Simulation summary

r²SCAN+rVV10 run on C₃H₆N₈O₆ (P1̄), under 1 GPa pressure (remark: doubtful) finished: hole eff. mass (directional harmonic avg.) = 4.734 m₀